First-principles data

Cu3AsSe4 [I-42m, tetragonal], -0.8% [001] uniaxial strain by r²SCAN → calculated E_gap 0.00 eV [expt.: unstrained Cu3AsSe4 (I-42m): band gap 0.88 eV (298 K)]
LaCuGa [Imm2, orthorhombic] by r²SCAN-L → calculated E_gap 0.00 eV
ordered In0.5Ga0.5P0.25As0.75 [R3m, rhombohedral] by HSE → calculated E_gap 0.53 eV
WTiSiGe3 [C2, monoclinic] by MS0 → calculated E_gap 0.00 eV